Calculated properties

| crystal | case | theory | remark | result |
|---|---|---|---|---|
| MoO2Cl2 adsorbed on bare monoclinic HfO2(-111) | coverage 0.76 per nm², intact | rev-vdW-DF2//r2SCAN+rVV10 | not checked against measurements | adsorption energy (negative if bound) -2.51 eV |
| Al(N(CH3)2)(CH3)2 adsorbed on Mo(110) | - | rev-vdW-DF2 | this method missed its lab check; some starts fell apart, so it may be short-lived | adsorption energy (negative if bound) -2.44 eV; formation energy (against Al(s), CH4(g), NH3(g) and H2(g)) 0.40 eV |
| Sr(C5Me5)2 adsorbed on bare Cu(111) | molecular adsorption, coverage 0.67 nm⁻² | r2SCAN+rVV10 | this method missed its lab check | adsorption energy (negative if bound) -1.57 eV |
| C2H4 adsorbed on Si-terminated PtSi(011) (axes b < a < c) | - | r2SCAN+rVV10//rev-vdW-DF2 | the same calculation in rev-vdW-DF2 missed its lab check | adsorption energy (negative if bound) -2.14 eV; formation energy (against CH4(g) and H2(g)) 0.48 eV |
| MoOCl adsorbate on a Mo/Si-terminated (110) slab of tetragonal MoSi2 | - | optB88-vdW//rev-vdW-DF2 | the same calculation in rev-vdW-DF2 missed its lab check | adsorption energy (negative if bound) -5.38 eV; formation energy (against Mo(s), HCl(g), H2O(g) and H2(g)) -2.21 eV |
| adsorbed HfBr4 on alpha-cristobalite SiO2(101), 4.9 single SiOH/nm² | molecular adsorption, coverage 0.61 nm⁻² | RPBE-D3//r2SCAN+rVV10 | the same calculation in r2SCAN+rVV10 missed its lab check | adsorption energy (negative if bound) -0.67 eV |
| clean NiSi(010) with adsorbed Ni(CO)4, face indexed in Pnma with b the shortest axis | molecular adsorption, coverage 0.89 nm⁻² | r2SCAN+rVV10 | not checked against measurements; partly dissociated, with a bond stretched by over 18%; the thin slab distorts; the surface is metastable, as it has a lower form; at best metastable, as a reacted form is lower in r2SCAN+rVV10 | adsorption energy (negative if bound) -1.77 eV |
| Ru(Me-amd)2(CO)2 adsorbed on Ru(10-15) precovered with 5.9 CO per nm² | 1.69 nm² cell, Me-amd: N,N'-dimethylacetamidinate | r2SCAN+rVV10//rev-vdW-DF2 | the same calculation in rev-vdW-DF2 missed its lab check on clean surfaces | adsorption energy (negative if bound) -6.19 eV |
| SiCl4 on unpassivated, bare Pd(111) | molecular adsorption, coverage 0.95 nm⁻² | rev-vdW-DF2 | the same calculation in r2SCAN+rVV10 missed its lab check; at best metastable, as a reacted form is lower in r2SCAN+rVV10 | adsorption energy (negative if bound) -0.65 eV |
| ZnMe2 adsorbed on bare α-Al2O3(0001) | molecular adsorption, coverage 0.73 nm⁻² | r2SCAN+rVV10 | not checked against measurements; at best metastable, as a reacted form is lower in r2SCAN+rVV10 | adsorption energy (negative if bound) -0.80 eV |
| W(CO)6 on the 2×1 reconstructed Si(100) surface terminated by one H per dimer atom | molecular adsorption, coverage 0.85 nm⁻² | ωB97M-V//r2SCAN+rVV10 | not checked against measurements | adsorption energy (negative if bound) -0.52 eV |
| SiF2 on the bare RuAl(110) surface | molecular adsorption, coverage 1.00 nm⁻² | r2SCAN+rVV10 | this method missed its lab check | adsorption energy (negative if bound) -3.46 eV |